Calculated properties

crystal; symmetry; case; functional; remark; result; observed
marcasite-type RuAs2; Pnnm; -; DD-r²SCANH with spin-orbit coupling; -; theoretical Eg 0.80 eV; optical gap = 0.8 eV (powder, 295 K, approximate, diffuse reflectance)
YB; R-3m; -; r²SCAN+D4; -; "ρ_calc 4.85 g cm⁻³; signed distance to the hull of all other phases (positive above) 67 meV per atom; N(EF) 0.83 per eV per atom"; -
Y4AsTe3; R-3m; -; r²SCAN+rVV10; -; formation enthalpy -1.65 eV per atom; -
Ag4ZrIr3(SO4)8; P-1; -; r²SCANh; the magnetic order is undecided; "site magnetic moment (max.) 0.56 Bohr magnetons; volume magnetization μ0M 0.02 T"; -
Ce2Mn2Co15; R-3m; -; DFT-r2SCAN; -; "site magnetic moment (max.) 3.49 Bohr magnetons; volume magnetization μ0M 1.38 T; magnitude of the spin polarization at the Fermi level 55 %"; -
Mg2ZnAs2; P3m1; -; DFT-r2SCAN; -; "ρ_calc 4.38 g cm⁻³; signed distance to the hull of all other phases (positive above) 9 meV per atom; atomisation energy per atom 2.73 eV per atom"; -
InSiS3; P-31m; -; the study of doping limits (r²SCAN+rVV10, against HSE06's band edges); -; n-type Fermi-level pinning position below the conduction band edge -0.24 eV; -
CsAg; Pm-3m; -; DFT-r2SCAN; -; bulk modulus B0 9 GPa; -
Mg11Zn24GeO36; Fmm2; (010) face; DFT-r2SCAN; -; surface energy γ 1.00 J m⁻²; -
Cs24Pr8InSb15O48; P3m1; -; DFT-r2SCAN; -; formation enthalpy -2.08 eV per atom; -
Tl2GeF6; Fm-3m; -; DFT-r2SCAN; -; "shear modulus of elasticity 7 GPa; elastic modulus 18 GPa"; -
HgIn4Se3; Pmn21; (010) surface; RPBE; relaxed again to a volume 14% larger than its try's; DFT-RPBE adsorption energy E_ads of H 0.59 eV; -
Sc2AlSi2; P4/mbm; (201) surface; DFT-r2SCAN; -; surface energy γ 1.37 J m⁻²; -
PrCuO2; R-3m; (01-12) surface; DFT-r2SCAN; -; "adsorption energy of H2O at a cation site -0.85 eV; adsorption energy of NH3 at a cation site -0.82 eV; cation-site adsorption energy of H2O relative to that of NH3 -0.02 eV"; -
Hf3Zr5N8; R-3m; (01-12) face; the study of adsorption in HSE06 (starting from r²SCAN's structures); on one of two sides that nearly tie; "hybrid-DFT (HSE06) adsorption energy for *H -0.39 eV; hybrid-DFT (HSE06) adsorption energy for *N 0.53 eV; hydrogen adsorption energy minus nitrogen adsorption energy with the HSE06 hybrid functional -0.92 eV"; -
Ruddlesden-Popper Ca3Ti2O7; -; -; DFT-PBEsol; -; total magnetic moment per atom 0.00 μB per atom; -